Calculated properties

| Formula | Symmetry | System | Method | Remark | Result | experimental value |
|---|---|---|---|---|---|---|
| PbZn₄Se₅ | I4/mmm, tetragonal | - | DFT (r2SCAN) | - | average DOS within approximately ±0.2 eV of the Fermi level 0.127 states/eV per atom | - |
| BaAu₄Bi₄ | I4/m, tetragonal | - | DFT (PBEsol) | - | formation energy per atom -0.2 eV per atom | - |
| Rh₂Al₂Sn | P-3m1, trigonal | lattice fixed to that of Rh₂In₂Sn | hybrid DFT (HSE06) | - | average DOS within approximately ±0.2 eV of the Fermi level 0.363 states/eV per atom | - |
| CdHgZn₆Te₈ | Cm, monoclinic | +1.5% axial strain in the [010] direction | PET-OMAD-S (machine-learned potential) | - | cell volume per atom 30 Å3/atom | - |
| delta-AuSn | P63/mmc | - | HSEsol | - | calculated band gap 0.0 eV | band gap = 0 eV (B8_1, a metal, no gap) |
| BaPbCoGe₂ | I4mm, tetragonal | - | SevenNet-l3i5 (machine-learned potential) | - | K_0 61 GPa | - |
| C₂₀H₈S₂ | P2₁/c, monoclinic | under 3 GPa pressure | rVV10 | - | calculated band gap 1.8 eV | - |
| Sc₄Sb₃Se | Cmmm, orthorhombic | -0.5% (001) biaxial strain | DFT (r2SCAN) | - | average DOS within approximately ±0.2 eV of the Fermi level 0.294 states/eV per atom; energy relative to the unstrained structure 0.613 meV/atom; half-trace of the in-plane stress tensor (compression negative) -0.730 GPa | - |
| In₃Ga₂P₄As | I-4m2, tetragonal | - | DFT (r2SCAN) | - | calculated E_g (direct) 1.014 eV | - |
| HfSi3C4 | Amm2 | Imm2 order with 42% unlike pairs | hybrid DFT (HSE06) | - | formation energy per atom -0.1 eV per atom | - |
| LiRhSe₂ | P-3m1, trigonal | - | PET-OMAD-S (machine-learned potential) | without LO-TO splitting | ω_max(Γ) 307 1/cm | - |
| Ti₃Cr₂C₂N₃ | I4mm, tetragonal | - | MS1 | doubtful: it includes the strain energy of another functional's geometry | formation energy per atom -1.0 eV per atom | - |
| GaB₂As₂Sb | Imm2, orthorhombic | - | DFT (r2SCAN) | - | a-axis length 3.639 angstrom; unit-cell parameter b 11.20 angstrom; c-axis lattice parameter 5.260 angstrom; mass per unit volume 5.621 g/cm^3; mean NN distance 2.180 angstrom; d_min(B–first shell) 2.087 angstrom | - |
| Rb₂KRuF₆ | Fm-3m, cubic | - | TPSS | - | spin polarization P close to the Fermi level -100 %; largest on-site spin moment 0.820 Bohr magnetons | - |
| Pt3Ni4Ge4 | P3m1 | - | DFT (r2SCAN) | - | cell volume per atom 14 Å3/atom | - |
| Fe₃Co₂Ni₇ | C2, monoclinic | -2% (001) biaxial strain | DFT (PBEsol) | - | cell volume per atom 10 Å3/atom | - |